First-principles data

gadolinium oxide, thin film exposing the (0001) face, with a thickness of about 12 Å by DFT-PBEsol → largest spin moment on one atom 6.777 μB
monoclinic Br6 Mn1 V2 (C2/m), ultrathin sheet, layer number N = 1 by SOGGA (remark: not the ground state) → largest spin moment on one atom 4.428 μB
monoclinic silver nickelate (C2/c), (001)-oriented surface, slab thickness = 5.0 Å by DFT (LDA) → largest spin moment on one atom 0.647 μB
Ni2GeO4 (Fd-3m), Pd substituting for Ni, 1 in 8 by DFT-r2SCAN → largest spin moment on one atom 1.681 μB
monoclinic Br2 Cl1 H1 K4 (P2/m), O dopant on a Cl site, on 1 of 4 sublattice sites by rMS-RPBEl (remark: doubtful: differences from other cells or methods may come from unequal k-meshes, smearings or other settings) → largest spin moment on one atom 0.741 μB
hexagonal Ba1 Fe2 H6 (P6/mmm), (10-11)-oriented surface, slab thickness = 9.2 Å by HISS → largest spin moment on one atom 2.962 μB
scheelite-type LuVO4 (I41/a), Ge substituting for O, 1 in 16 by WC (remark: doubtful: differences from other cells or methods may come from unequal k-meshes, smearings or other settings) → largest spin moment on one atom 1.567 μB
orthorhombic Cl1 H2 Li1 O1 (Pmma), P dopant on an O site, on 1 of 8 sublattice sites by DFT-r2SCAN (remark: doubtful) → largest spin moment on one atom 0.124 μB
rhombohedral Cs4 S1 Se1 (R-3m), I dopant on a S site, on 1 of 4 sublattice sites by TASK → largest spin moment on one atom 0.011 μB
Ruddlesden–Popper NaPrTiO4 by PBEsol+U → largest spin moment on one atom 1.908 μB
tetragonal Fe1 Ru3 Sc4 (I4/mmm), (100)-oriented surface, slab thickness = 4.5 Å by DFT-r2SCAN → largest spin moment on one atom 2.964 μB
BaIrPtS2O4 (C2) by DFT-HSE06 → largest spin moment on one atom 1.310 μB
rhombohedral Co1 Cu1 (R-3m), (10-11)-oriented surface, slab thickness = 6.4 Å by DFT-HSE06 → largest spin moment on one atom 2.026 μB
monoclinic Mn1 Ni1 O7 V2 (C2) by HSE12 (remark: not the ground state) → largest spin moment on one atom 4.541 μB
monoclinic vanadium(III) chloride (C2/m), ultrathin sheet, 2-layer-thick film by r2SCAN+D3(BJ) → largest spin moment on one atom 1.814 μB
cubic holmium dodecaboride (Fm-3m), (001)-oriented surface, slab thickness = 7.4 Å by LDA+U+SOC → largest spin moment on one atom 3.805 μB, largest orbital moment on one atom, in size 4.932 μB